amorphous InGaZnO4 of low density (4.75 g/cm³), Zn atom (neighbours O at 1.89, 2.08, 2.10 and 2.13 Å; nearest metal Zn at 3.02 Å; 4.87 Å from the defect) at an O vacancy (charge +1; the missing O was bonded to 2 In and 1 Zn; nearest metals In at 2.0 Å, In at 2.5 Å, Zn at 2.7 Å, Ga at 3.3 Å and In at 3.6 Å) | r²SCAN (remark: not checked against measurements; a learned potential made the glass; the isotropic part lacks core polarization; this form is never the stable one in HSE06) | A_iso(⁶⁷Zn) 12.2 MHz | principal value of A(⁶⁷Zn) with the smallest magnitude 11.6 MHz | ⁶⁷Zn hyperfine tensor eigenvalue of second-largest magnitude 11.8 MHz | principal value of A(⁶⁷Zn) with the largest magnitude 13.3 MHz
amorphous mixed oxide of indium, gallium and zinc in the atomic proportions 1:3:6, Zn atom (neighbours O at 1.94, 1.96, 1.99 and 2.03 Å; H at 1.81 Å; nearest metal Zn at 2.84 Å; 1.81 Å from the defect) at interstitial H (charge 0; as H on metal; nearest metals Zn at 1.8 Å, Zn at 2.4 Å, Ga at 2.7 Å, Ga at 2.8 Å and In at 3.3 Å) | HSE06 on r2SCAN geometries (remark: a learned potential made the glass; the structure isn't a minimum in HSE06; the isotropic part lacks core polarization; this form is never the stable one in HSE06) | A_iso(⁶⁷Zn) -45.3 MHz | principal value of A(⁶⁷Zn) with the smallest magnitude -32.4 MHz | ⁶⁷Zn hyperfine tensor eigenvalue of second-largest magnitude -43.6 MHz | principal value of A(⁶⁷Zn) with the largest magnitude -59.9 MHz
amorphous mixed oxide of indium, gallium and zinc in the atomic proportions 2:1:3, Zn atom (neighbours O at 1.89, 1.95, 2.05 and 2.13 Å; nearest metal Ga at 2.75 Å; 2.56 Å from the defect) at interstitial H (charge 0; as H on metal; nearest metals Zn at 1.8 Å, Zn at 1.9 Å, Zn at 2.6 Å, Ga at 2.6 Å and Zn at 3.0 Å) | r²SCAN (remark: a learned potential made the glass; the structure isn't a minimum in HSE06; the isotropic part lacks core polarization; this form is never the stable one in HSE06) | A_iso(⁶⁷Zn) -8.3 MHz | principal value of A(⁶⁷Zn) with the smallest magnitude -8.2 MHz | ⁶⁷Zn hyperfine tensor eigenvalue of second-largest magnitude -8.3 MHz | principal value of A(⁶⁷Zn) with the largest magnitude -8.4 MHz
amorphous mixed oxide of indium, gallium and zinc in the atomic proportions 1:1:2, Zn atom (neighbours O at 1.89, 1.98 and 1.98 Å; nearest metal Ga at 2.75 Å; 1.84 Å from the defect) at an O vacancy (charge +1; the missing O was bonded to 1 In, 1 Ga and 2 Zn; nearest metals Zn at 1.8 Å, Ga at 1.9 Å, In at 2.2 Å, Zn at 2.4 Å and In at 3.4 Å) | r²SCAN (remark: not checked against measurements; a learned potential made the glass; it may ionize in a larger cell; the isotropic part lacks core polarization; this form is never the stable one in HSE06) | A_iso(⁶⁷Zn) 47.2 MHz | principal value of A(⁶⁷Zn) with the smallest magnitude 38.6 MHz | ⁶⁷Zn hyperfine tensor eigenvalue of second-largest magnitude 43.3 MHz | principal value of A(⁶⁷Zn) with the largest magnitude 59.7 MHz